Calculated properties

## Sr4Cu4AsPBi2 (P-6m2)
r²SCAN results
formation energy: -0.74 eV/atom

## NaTi2PbO6 (C2/c)
MACE-MPA-0 (machine-learned potential) results
formation energy: -2.49 eV/atom